DFT results

formula, space group, functional, remark, formation energy [eV/atom]
tetragonal RbLaTiO₄, I4mm, MACE-MPA-0 (machine-learned potential), -, -3.01
cubic K₂TaSbO₆, Fm3̄m, PBE, -, -2.11
tetragonal ZnSnO₂, P4mm, PBE, doubtful: it includes the strain energy of another functional's geometry, -1.11
orthorhombic Sr₂HfTiO₆, Pmm2, SCAN, doubtful: it includes the strain energy of another functional's geometry, -3.63